DFT results

r2SCAN gives a neutral Pd vacancy in CaYRhPd (F-43m) (32-atom cell) a density of states within about 0.4 eV of the Fermi level of 0.435 states/eV per atom.
r2SCAN gives Ir5Rh4 (Immm) a volume of 14.0 Å³ per atom.